Q: What does r²SCAN+rVV10 give for C14H20N6NiS4 in P-1?
A: The mean Bader basin volume (Ni) is 13.1 Å³, the mean Bader basin volume (C) is 9.9 Å³, the mean Bader basin volume (N) is 17.7 Å³, the mean Bader basin volume (H) is 5.8 Å³ and the mean Bader basin volume (S) is 27.2 Å³.